Calculated properties

When AuFeHf₂ (P4/mmm) is calculated with r²SCAN + SOC, the Hf orbital moment for magnetization along the c axis is -0.032 μ_B and the orbital moment per Hf atom (M ∥ a) is -0.033 μ_B.
We ran r²SCAN + SOC on Mg3MnO2(BO3)2 (C2/m) and found that its Mn orbital moment for magnetization along [−0.47 0 1] is -0.014 μ_B and its Mn orbital moment for magnetization along [0.21 0 1] is -0.012 μ_B.
We ran r²SCAN + SOC on BCoRh₂Y (P4/mmm) and found that its Y orbital moment for magnetization along the c axis is -0.003 μ_B and its orbital moment per Y atom (M ∥ a) is -0.001 μ_B.
We ran r²SCAN + SOC on Fe3Rh2Pt3 (Immm) and found that its orbital moment per Rh atom (M ∥ a) is 0.033 μ_B and its Rh orbital moment for magnetization along the c axis is 0.049 μ_B.
We ran r²SCAN + SOC on SRO (SrRuO₃) (P6₃mc) and found that its Ru orbital moment for magnetization along the c axis is 0.006 μ_B and its orbital moment per Ru atom (M ∥ a) is 0.010 μ_B.
When dichromium carbide (Cr₂C) (P3̄1m) is calculated with r²SCAN + SOC, the Cr orbital moment for magnetization along [1 1 0.63] is -0.007 μ_B and the Cr orbital moment for magnetization along [−0.53 −0.53 1] is -0.009 μ_B.
When Mn2Rh9Zn (P4/mmm) is calculated with r²SCAN + SOC, the Mn orbital moment for magnetization along the c axis is 0.026 μ_B and the orbital moment per Mn atom (M ∥ a) is 0.025 μ_B.
We ran r²SCAN + SOC on layered perovskite rubidium tetrafluoromanganate(II) and found that its Mn orbital moment for magnetization along the c axis is 0.002 μ_B and its m_orb(Mn) for M ∥ [110] is 0.002 μ_B.
When K₂MnF₅·H₂O (P2₁/m) is calculated with r²SCAN + SOC, the Mn orbital moment for magnetization along [0.82 0 1] is -0.005 μ_B.
When Fe2CuAl2 (R-3m) is calculated with r²SCAN + SOC, the Fe orbital moment for magnetization along the c axis is 0.047 μ_B, the Al orbital moment for magnetization along the c axis is -0.003 μ_B, the orbital moment per Fe atom (M ∥ a) is 0.047 μ_B and the orbital moment per Al atom (M ∥ a) is -0.001 μ_B.
We ran r²SCAN + SOC on Fe₂NiW (I4̄m2) and found that its W orbital moment for magnetization along the c axis is 0.035 μ_B and its orbital moment per W atom (M ∥ a) is 0.016 μ_B.
When CaGe₂MnPt (I4̄m2) is calculated with r²SCAN + SOC, the Mn orbital moment for magnetization along [1 0 0.05] is 0.027 μ_B and the μ_orb of Mn (spins ∥ b) is 0.011 μ_B.